Computed values

TmNi4Cd (F-43m) / r²SCAN, for the best-conducting or the mean polarisation (remark: above a zero of ε1 at 0.39 eV that is too damped to count) / ħω_p of the lowest plasmon (most conductive polarisation or polarisation average): 9.02 eV
monoclinic InRb2Ge4As7 (Cm, No. 8) / HSE06 / computed band gap Eg: 0.8 eV
monoclinic Bi4In4K3 (C2/m, No. 12) / r²SCAN+rVV10 / mean atomic volume: 36 Å³/atom
Ti4CO5 (C2) / r2SCAN / computed band gap Eg: 0.0 eV
monoclinic W3TiP4 (Pm, No. 6) / PBEsol / mean atomic volume: 14 Å³/atom
cubic Ga2MnO4 (Fd-3m, No. 227) / HSE06, on the structure from r²SCAN, of the electrons alone, at long wavelengths / optical birefringence: 0.000 / refraction index: 1.926
triclinic V2PdO6 (P-1, No. 2) / r²SCAN+U / computed band gap Eg: 1.5 eV
orthorhombic GaCu3Te4 (Pmn21, No. 31) / r²SCAN+rVV10 / mean atomic volume: 26 Å³/atom
trigonal Ru3Zr2Y (P-3m1, No. 164), spin-orbit: if heavy / r2SCAN / ρph(300 K) along the best-conducting direction (r2SCAN, SOC-corrected where applicable): 3.96 μΩ cm / ρ_max/ρ_min over directions (r2SCAN, SOC-corrected where applicable): 1.12 / electrical resistivity due to phonon scattering at 77 K in the Ziman approximation, using r2SCAN with any correction for spin-orbit interaction: 0.64 μΩ cm / (1/ρ)(dρ/dT) of the phonon-limited resistivity at 300 K in r2SCAN with any SOC correction: 0.363 % per K / r2SCAN Drude scattering time τ of electrons at 300 K, including any SOC correction: 42.8 fs / unscreened plasma frequency (r2SCAN, spin-orbit corrected where applicable): 5.18 eV
trigonal AgLaTe2 (P3m1, No. 156) / r2SCAN / mean atomic volume: 34 Å³/atom
triclinic V2NiO6 / r²SCAN+U, with HSE06's ε∞ / highest optical phonon frequency for q → 0 including the nonanalytic term: 1038 1/cm / Δn(0): 1.075
tetragonal ordered Hg0.5Cd0.25Zn0.25S (I-42m, No. 121) / DD-RSH-CAM with spin-orbit coupling / computed smallest vertical gap relative to the band gap Eg, both from DD-RSH-CAM: 0.00 eV
tetragonal Zn2SiSe4 (I-42m, No. 121), temperature: 600, carriers: holes, doping: 19 / strained cells' stresses (r²SCAN+rVV10) / longitudinal (P-wave) modulus fed into AMSET: 79 GPa
C5A3 (Al6Ca5O14) / r²SCAN0 / computed band gap Eg: 7.2 eV
K2Ni12As7 (P-6) / r2SCAN / calculated density: 7.35 g/cm^3 / E_coh per atom: 3.96 eV/atom / density of states at the Fermi level: 0.61 per eV per atom
orthorhombic Cd2MgS3 (Cmc21, No. 36) / full matrix elements in PBEsol, on HSE06's bands / hole mobility μh (full matrix elements): 18 cm²/Vs
orthorhombic Al2Mo3Nb3 (Pmm2, No. 25) / r2SCAN / formation energy per atom: -0.2 eV/atom
Heusler AlZrCu2 (Fm-3m, No. 225) / r2SCAN / width of the spectral range with hyperbolic behavior: 0.00 eV / C*ab: 10 / CIE 1976 lightness (L*): 72.6 / colour coordinate a*: 4 / CIELAB b*: 9 / smallest eigenvalue of the plasma frequency tensor: 5.47 eV
AgCd2AlTe4 (I-42m) / r²SCAN's bands fitted to HSE06's (with spin-orbit coupling) / HSE06+SOC band gap of the bands used: 1.75 eV
orthorhombic SnNi2Tm6 (Immm, No. 71), wavelength: 633, thickness: 10 / PBEsol / spectrally averaged (400–700 nm) volume-normalised absorption of a small nanosphere in water: 17.1 μm² per μm³ / spectrally averaged (700–1350 nm) volume-normalised absorption of a small nanosphere in water: 5.3 μm² per μm³ / mean interband contribution to Im ε between 800 and 2500 nm: 42.6
monoclinic Nd3Ba2Te6 (C2/m, No. 12) / r2SCAN / room-temperature resistivity: 52 μΩ cm
chalcopyrite InAgSe2 / r2SCAN / lattice thermal conductivity along the most conductive direction at 300 K (BTE, r2SCAN): 0.85 W/(m K)
tetragonal TbKTe4 (P4/nbm, No. 125), (110) surface plane / r2SCAN / γ_surf: 0.3 J m⁻²
monoclinic Cd3Ni3As4O16 (P21/c, No. 14) / r²SCAN+U / formation energy per atom: -1.4 eV/atom